Q: What does LAK with a full core hole on r2SCAN geometries give for an O atom (neighbours In at 2.08 Å (which has 6 O), In at 2.15 Å (4 O), In at 2.15 Å (5 O), In at 2.57 Å (5 O); 3.49 Å from the defect) at an O vacancy (charge 0; the missing O was bonded to 4 In; nearest metals In at 1.9 Å, In at 2.2 Å, In at 2.6 Å, In at 2.7 Å and Zn at 3.2 Å) in In-Ga-Zn oxide (amorphous, 2:1:1 metal atomic ratio) (remark: such values missed their lab check; a learned potential made the glass)?
A: The O K-edge absorption onset shift relative to the same atom without the defect is 0.01 eV and the change in oxygen K-edge X-ray absorption centroid energy from that of the same atom without the defect is 0.11 eV.

Q: What does r2SCAN with a full core hole give for an O atom (of a hydroxyl; neighbours Zn at 1.94 Å (which has 4 O), Ga at 1.96 Å (5 O), Zn at 2.23 Å (5 O); H at 0.978 Å; 0.98 Å from the defect) at interstitial H (charge +1; as a hydroxyl; nearest metals Ga at 2.3 Å, Zn at 2.4 Å, Ga at 2.5 Å, Zn at 2.7 Å and Ga at 2.9 Å) in In-Ga-Zn oxide (amorphous, 1:2:1 metal atomic ratio) (remark: such values missed their lab check; a learned potential made the glass)?
A: The O K-edge absorption onset shift relative to the same atom without the defect is 2.04 eV and the change in oxygen K-edge X-ray absorption centroid energy from that of the same atom without the defect is 0.89 eV.

Q: What does LAK with a full core hole on r2SCAN geometries give for an O atom (of a hydroxyl; neighbours Zn at 1.97 Å (which has 4 O), In at 2.12 Å (6 O); H at 0.971 Å; 0.97 Å from the defect) at interstitial H (charge +1; as a hydroxyl; nearest metals Zn at 2.4 Å, In at 2.7 Å, Zn at 2.9 Å, Ga at 3.0 Å and Zn at 3.0 Å) in amorphous InGaZnO$_4$ cooled from the melt at 3 K/ps (remark: such values missed their lab check; a learned potential made the glass; includes a lasting rearrangement of the glass)?
A: The O K-edge absorption onset shift relative to the same atom without the defect is 1.61 eV and the change in oxygen K-edge X-ray absorption centroid energy from that of the same atom without the defect is 0.84 eV.

Task: estimate the LAK with a full core hole on r2SCAN geometries result for an O atom (neighbours Zn at 1.89 Å (which has 4 O), Zn at 1.91 Å (4 O), Zn at 2.07 Å (3 O), In at 2.21 Å (7 O); 2.88 Å from the defect) at an O vacancy (charge 0; the missing O was bonded to 1 In and 3 Zn; nearest metals In at 1.5 Å, Zn at 1.5 Å, Zn at 2.4 Å, Zn at 2.9 Å and In at 3.5 Å) in In-Ga-Zn oxide (amorphous, 5:1:6 metal atomic ratio) (remark: such values missed their lab check; a learned potential made the glass; it may ionize in a larger cell).
Answer: O K-edge absorption onset shift relative to the same atom without the defect 0.49 eV and change in oxygen K-edge X-ray absorption centroid energy from that of the same atom without the defect 0.24 eV

Q: What does LAK with a full core hole on r2SCAN geometries give for an O atom (of a hydroxyl; neighbours Ga at 1.90 Å (which has 4 O), Ga at 2.15 Å (5 O); H at 0.970 Å; 0.97 Å from the defect) at interstitial H (charge +1; as a hydroxyl; nearest metals Ga at 2.4 Å, Ga at 2.6 Å, Ga at 2.6 Å, Ga at 3.1 Å and Ga at 3.4 Å) in amorphous form of Ga$_2$O$_3$ (remark: such values missed their lab check; a learned potential made the glass; includes a lasting rearrangement of the glass)?
A: The O K-edge absorption onset shift relative to the same atom without the defect is 1.49 eV and the change in oxygen K-edge X-ray absorption centroid energy from that of the same atom without the defect is 0.49 eV.

Task: estimate the r2SCAN with a full core hole result for an O atom (of a hydroxyl; neighbours Ga at 1.96 Å (which has 5 O), In at 2.09 Å (6 O); H at 1.008 Å; 1.01 Å from the defect) at interstitial H (charge +1; as a hydroxyl; nearest metals Ga at 2.5 Å, Ga at 2.7 Å, In at 2.7 Å, In at 2.7 Å and Ga at 2.8 Å) in amorphous ternary oxide containing indium and gallium in a mole ratio of 1 to 1 (remark: such values missed their lab check; a learned potential made the glass).
Answer: O K-edge absorption onset shift relative to the same atom without the defect 1.89 eV and change in oxygen K-edge X-ray absorption centroid energy from that of the same atom without the defect 1.36 eV

Q: What does LAK with a full core hole on r2SCAN geometries give for a hydroxyl's O at interstitial H (charge +1) in amorphous ternary oxide containing indium and zinc in a mole ratio of 1 to 1 (remark: such values missed their lab check; a learned potential made the glass; some sites aren't minima in HSE06; most sites include a lasting rearrangement of the glass)?
A: The shift of the O K-edge absorption threshold with respect to the same atom in the absence of the defect, maximum across 15 sites is 2.22 eV, the O K-edge NEXAFS onset shift scatter (1σ, N = 15 sites) is 0.33 eV, the O K-edge XAS onset shift vs. the same atom without the defect (mean of the 5 sites with 2 In and 1 Zn nearest neighbors) is 1.85 eV, the shift of the onset of the O K-edge absorption (relative to the same atom without the defect, mean over the 4 sites where it's bonded to 3 In) is 1.82 eV, the O K-edge XAS onset shift vs. the same atom without the defect (mean of the 3 sites with 1 In and 2 Zn nearest neighbors) is 1.92 eV and the shift of the onset of the O K-edge absorption (relative to the same atom without the defect, mean over the 3 sites where it's bonded to 3 Zn) is 1.78 eV.

Task: estimate the r2SCAN with a full core hole result for an O atom (of a hydroxyl; neighbours In at 2.18 Å (which has 6 O), In at 2.19 Å (6 O), In at 2.27 Å (5 O); H at 0.984 Å; 0.98 Å from the defect) at interstitial H (charge +1; as a hydroxyl; nearest metals In at 2.3 Å, In at 2.5 Å, In at 2.6 Å, Ga at 2.6 Å and In at 3.2 Å) in In-Ga-Zn oxide (amorphous, 5:1:3 metal atomic ratio) (remark: such values missed their lab check; a learned potential made the glass).
Answer: O K-edge absorption onset shift relative to the same atom without the defect 2.24 eV and change in oxygen K-edge X-ray absorption centroid energy from that of the same atom without the defect 0.92 eV

Task: estimate the r2SCAN with a full core hole result for an O atom (neighbours Zn at 1.87 Å (which has 3 O), Zn at 2.06 Å (5 O), In at 2.09 Å (5 O), Zn at 2.13 Å (5 O); 2.45 Å from the defect) at an O vacancy (charge +2; the missing O was bonded to 1 In and 3 Zn; nearest metals Zn at 2.0 Å, Zn at 2.3 Å, In at 2.6 Å, Zn at 2.7 Å and Zn at 3.3 Å) in amorphous ternary oxide containing indium and zinc in a mole ratio of 1 to 3 (remark: such values missed their lab check; a learned potential made the glass).
Answer: O K-edge absorption onset shift relative to the same atom without the defect 0.07 eV and change in oxygen K-edge X-ray absorption centroid energy from that of the same atom without the defect 0.18 eV

Q: What does LAK with a full core hole on r2SCAN geometries give for an O atom (of a hydroxyl; neighbours In at 2.19 Å (which has 6 O), In at 2.29 Å (6 O), In at 2.33 Å (6 O); H at 0.992 Å; 0.99 Å from the defect) at interstitial H (charge +1; as a hydroxyl; nearest metals In at 2.7 Å, In at 2.8 Å, In at 2.8 Å, In at 3.0 Å and In at 3.0 Å) in amorphous ternary oxide containing indium and gallium in a mole ratio of 3 to 1 (remark: such values missed their lab check; a learned potential made the glass; includes a lasting rearrangement of the glass)?
A: The O K-edge absorption onset shift relative to the same atom without the defect is 1.33 eV and the change in oxygen K-edge X-ray absorption centroid energy from that of the same atom without the defect is 0.69 eV.

Task: estimate the LAK with a full core hole on r2SCAN geometries result for an O atom (of a hydroxyl; neighbours Zn at 2.13 Å (which has 4 O), In at 2.17 Å (5 O), In at 2.39 Å (5 O); H at 1.018 Å; 1.02 Å from the defect) at interstitial H (charge +1; as a hydroxyl; nearest metals In at 2.5 Å, Zn at 2.5 Å, In at 2.7 Å, In at 2.7 Å and Zn at 2.7 Å) in amorphous In-Ga-Zn oxide (In:Ga:Zn = 1:1:2) (remark: such values missed their lab check; a learned potential made the glass).
Answer: O K-edge absorption onset shift relative to the same atom without the defect 1.95 eV and change in oxygen K-edge X-ray absorption centroid energy from that of the same atom without the defect 0.86 eV

Q: What does r2SCAN with half a core hole give for an O atom (neighbours Ga at 1.90 Å (which has 4 O), Zn at 1.94 Å (4 O), Zn at 1.98 Å (3 O), Zn at 2.06 Å (4 O); 3.45 Å from the defect) at an O vacancy (charge 0; the missing O was bonded to 4 Zn; nearest metals Zn at 1.5 Å, Zn at 1.8 Å, Zn at 1.9 Å, Zn at 2.8 Å and Zn at 3.3 Å) in In-Ga-Zn oxide (amorphous, 1:1:4 metal atomic ratio) (remark: such values missed their lab check; a learned potential made the glass)?
A: The O K-edge absorption onset shift relative to the same atom without the defect is 0.22 eV and the change in oxygen K-edge X-ray absorption centroid energy from that of the same atom without the defect is 0.07 eV.

Q: What does LAK with a full core hole on r2SCAN geometries give for an O atom (of a hydroxyl; neighbours Zn at 2.08 Å (which has 5 O), Zn at 2.15 Å (5 O), In at 2.32 Å (6 O); H at 0.966 Å; 0.97 Å from the defect) at interstitial H (charge +1; as a hydroxyl; nearest metals Zn at 2.5 Å, Zn at 2.5 Å, Zn at 2.5 Å, In at 2.6 Å and Zn at 3.1 Å) in amorphous In-Ga-Zn oxide (In:Ga:Zn = 1:3:6) (remark: such values missed their lab check; a learned potential made the glass)?
A: The O K-edge absorption onset shift relative to the same atom without the defect is 1.74 eV and the change in oxygen K-edge X-ray absorption centroid energy from that of the same atom without the defect is 0.86 eV.

Task: estimate the r2SCAN with half a core hole result for an O atom (neighbours In at 2.04 Å (which has 5 O), In at 2.07 Å (5 O), In at 2.16 Å (5 O); 2.89 Å from the defect) at an O vacancy (charge 0; the missing O was bonded to 4 In; nearest metals In at 1.6 Å, In at 2.1 Å, In at 2.1 Å and In at 2.7 Å) in amorphous form of In$_2$O$_3$ (remark: such values missed their lab check; a learned potential made the glass; it may ionize in a larger cell).
Answer: O K-edge absorption onset shift relative to the same atom without the defect -0.28 eV and change in oxygen K-edge X-ray absorption centroid energy from that of the same atom without the defect -0.04 eV

Q: What does r2SCAN with half a core hole give for an O atom (neighbours In at 2.01 Å (which has 4 O), In at 2.17 Å (6 O), In at 2.30 Å (6 O), Zn at 2.32 Å (5 O); 2.28 Å from the defect) at an O vacancy (charge +2; the missing O was bonded to 2 In and 1 Zn; nearest metals Zn at 2.0 Å, In at 2.4 Å, In at 2.6 Å, In at 3.1 Å and Zn at 3.1 Å) in In-Ga-Zn oxide (amorphous, 4:2:3 metal atomic ratio) (remark: such values missed their lab check; a learned potential made the glass)?
A: The O K-edge absorption onset shift relative to the same atom without the defect is -0.49 eV and the change in oxygen K-edge X-ray absorption centroid energy from that of the same atom without the defect is -0.03 eV.